NO* → N* + O* on Si/Ti-terminated Ti₅Si₃(0001) | harmonic transition-state theory on rev-vdW-DF2 (remark: this method missed its lab check on barriers; the program warned about an electronic state; an adsorbed atom has sunk below the surface) | log10 of the reverse rate constant in s⁻¹ at 300 °C, per site at unit coverages -45.1
RhCl(CO)₂* + Si* → Rh(CO)₂* + SiCl* step on the (111) surface of Rh | harmonic transition-state theory on rev-vdW-DF2 (remark: this method missed its lab check on barriers; a ligand is bound by another atom than usual) | log10 of the reverse rate constant in s⁻¹ at 300 °C, per site at unit coverages 6.5
the reaction SiCl3N(C(CH3)(NCH3))(CH3)* → SiCl2N(C(CH3)(NCH3))(CH3)* + Cl* on Co/Si-terminated CoSi2(110) | harmonic transition-state theory on rev-vdW-DF2 (remark: this method missed its lab check on barriers; the saddle is mainly another motion than the bond's breaking) | log10 of the reverse rate constant in s⁻¹ at 300 °C, per site at unit coverages -3.7 | log₁₀ of the surface reaction probability per collision from the gas phase at 300 °C -5.3
reaction NiCp(NO)* → Ni(NO)* + (Cp)* on Ni(111) | harmonic transition-state theory on rev-vdW-DF2 (remark: this method missed its lab check on barriers; a ligand is bound by another atom than usual; only an estimate, as no saddle converged) | log10 of the reverse rate constant in s⁻¹ at 300 °C, per site at unit coverages 6.5
the reaction Ti(N(CH3)2)3(Cp)* → Ti(N(CH3)2)3* + (Cp)* on N/Ti-terminated TiN(100) | harmonic transition-state theory on RPBE//rev-vdW-DF2 (remark: the saddle is mainly another motion than the bond's breaking) | log10 of the reverse rate constant in s⁻¹ at 300 °C, per site at unit coverages -5.4 | log₁₀ of the surface reaction probability per collision from the gas phase at 300 °C -28.9
the reaction SiH2Cl2* → SiH2Cl* + Cl* on Ru/Si-terminated CsCl-type RuSi(110) precovered with 14.4 Si per nm², 0.97 nm² cell | harmonic transition-state theory on rev-vdW-DF2 (remark: this method missed its lab check on clean surfaces' barriers; the surface itself rearranges) | log10 of the reverse rate constant in s⁻¹ at 300 °C, per site at unit coverages 0.2
the reaction Ru(CH3)Cp(CO)2* → Ru(CH3)(CO)2* + (Cp)* on Ru(0001) | harmonic transition-state theory on optB88-vdW//rev-vdW-DF2 (remark: the same calculation in rev-vdW-DF2 missed its lab check on barriers; a ligand is bound by another atom than usual; it probably has a faster way to split; DFT didn't follow the whole path) | log10 of the reverse rate constant in s⁻¹ at 300 °C, per site at unit coverages -2.0
SiH₂Cl₂* → SiHCl₂* + H* on Co/Si-terminated CoSi(100) with 3.2 Me-amd per nm², 1.56 nm² cell, Me-amd: N,N'-dimethylacetamidinate | harmonic transition-state theory on rev-vdW-DF2 (remark: this method missed its lab check on clean surfaces' barriers; the layer rearranges into a lower form than its reference; the layer has a lower arrangement that the search missed; only an estimate, as no saddle converged) | log10 of the reverse rate constant in s⁻¹ at 300 °C, per site at unit coverages 8.2